[harmonic transition-state theory on r²SCAN+rVV10//rev-vdW-DF2] reaction Ru(chd)(CO)3* → Ru(cyclo[CH2CHCHCHCHCH])(CO)3* + H* on Ru(0001) precovered with 7.5 H per nm², 1.59 nm² cell, chd: 1,3-cyclohexadiene (remark: the same calculation in rev-vdW-DF2 missed its lab check on clean surfaces' barriers; may be too fast, as any rise to the separated fragments isn't counted): log10 of the forward rate constant in s⁻¹ (200 °C) = 9.6, log10 of the forward rate constant in s⁻¹ (300 °C) = 10.4, log10 of the forward rate constant in s⁻¹ (400 °C) = 11.1, log10 of the reaction probability per collision from the gas (300 °C, if the layer doesn't block it) = 0.0
[harmonic transition-state theory on rev-vdW-DF2] loss of a C atom from CCCCC* to give CCCC* + C* on an Al-terminated θ-CuAl₂(001) slab (remark: this method missed its lab check on barriers; the surface itself rearranges): log10 of the forward rate constant in s⁻¹ (200 °C) = -6.6, log10 of the forward rate constant in s⁻¹ (300 °C) = -3.3, log10 of the forward rate constant in s⁻¹ (400 °C) = -0.9, log10 of the backward rate constant in s⁻¹ (300 °C, per site at unit coverages) = 1.5
[harmonic transition-state theory on optB88-vdW//rev-vdW-DF2] CH₃C(CH)OH(a) → CH₃C(C)OH(a) + H(a) on the Ir(211) facet (remark: the same calculation in rev-vdW-DF2 missed its lab check on barriers): log10 of the forward rate constant in s⁻¹ (200 °C) = 5.0, log10 of the forward rate constant in s⁻¹ (300 °C) = 6.3, log10 of the forward rate constant in s⁻¹ (400 °C) = 7.3, log10 of the backward rate constant in s⁻¹ (300 °C, per site at unit coverages) = 3.6
[harmonic transition-state theory on RPBE//rev-vdW-DF2] COOH* → CO₂* + H* on the Si-terminated (101̄1) surface of hexagonal MoSi₂ (remark: the surface itself rearranges): log10 of the forward rate constant in s⁻¹ (200 °C) = 5.6, log10 of the forward rate constant in s⁻¹ (300 °C) = 6.9, log10 of the forward rate constant in s⁻¹ (400 °C) = 7.8
[harmonic transition-state theory on r²SCAN+rVV10//rev-vdW-DF2] the reaction RhO(hfac)* → Rh(hfac)* + O* on Rh(111), hfac: hexafluoroacetylacetonate (remark: the same calculation in rev-vdW-DF2 missed its lab check on barriers; the slab's lower magnetic state isn't used): log10 of the forward rate constant in s⁻¹ (200 °C) = 7.5, log10 of the forward rate constant in s⁻¹ (300 °C) = 8.5, log10 of the forward rate constant in s⁻¹ (400 °C) = 9.2, log10 of the backward rate constant in s⁻¹ (300 °C, per site at unit coverages) = 9.7
[harmonic transition-state theory on RPBE//rev-vdW-DF2] N₂H₄(a) + F(a) → NH₂NH(a) + HF(a) step on a β-Mo₂N(001) slab with both Mo and N in the terminating layer (remark: a lower minimum lies just before the saddle): log10 of the forward rate constant in s⁻¹ (200 °C, per site at unit coverages) = 1.6, log10 of the forward rate constant in s⁻¹ (300 °C, per site at unit coverages) = 3.6, log10 of the forward rate constant in s⁻¹ (400 °C, per site at unit coverages) = 5.0
[harmonic transition-state theory on rev-vdW-DF2] the reaction CH3CCCCH2* → CH3CCCCH* + H* on Mo(110) (remark: this method missed its lab check on barriers): log10 of the forward rate constant in s⁻¹ (200 °C) = 9.9, log10 of the forward rate constant in s⁻¹ (300 °C) = 10.4, log10 of the forward rate constant in s⁻¹ (400 °C) = 10.7, log10 of the backward rate constant in s⁻¹ (300 °C, per site at unit coverages) = 3.4
[harmonic transition-state theory on RPBE//rev-vdW-DF2] reaction Ti(C6H6)2* → Ti(cyclo[CCHCHCHCHCH])(C6H6)* + H* on Si-terminated C54-TiSi2(111) precovered with 15.4 Si per nm², surface cell area 1.82 nm² (remark: the surface itself rearranges; the barrier may be too high, as the path starts above the reactants' lowest state; the layer is metastable; the barrier may be too low, as DFT didn't follow the whole path): log10 of the forward rate constant in s⁻¹ (200 °C) = 0.9, log10 of the forward rate constant in s⁻¹ (300 °C) = 2.9, log10 of the forward rate constant in s⁻¹ (400 °C) = 4.4
[harmonic transition-state theory on rev-vdW-DF2] AlHF(ads) → AlH(ads) + F(ads) on NiAl(110) with mixed Al/Ni termination (remark: this method missed its lab check on barriers): log10 of the forward rate constant in s⁻¹ (200 °C) = 4.5, log10 of the forward rate constant in s⁻¹ (300 °C) = 5.9, log10 of the forward rate constant in s⁻¹ (400 °C) = 6.9, log10 of the backward rate constant in s⁻¹ (300 °C, per site at unit coverages) = 12.7
[harmonic transition-state theory on rev-vdW-DF2] the reaction Mo(cyclo[CCHCHCHCH])(Cp)* → Mo(Cp)* + cyclo[CCHCHCHCH]* on Si-terminated Mo3Si(110) (remark: this method missed its lab check on barriers): log10 of the forward rate constant in s⁻¹ (200 °C) = 3.1, log10 of the forward rate constant in s⁻¹ (300 °C) = 4.9, log10 of the forward rate constant in s⁻¹ (400 °C) = 6.1, log10 of the backward rate constant in s⁻¹ (300 °C, per site at unit coverages) = 1.8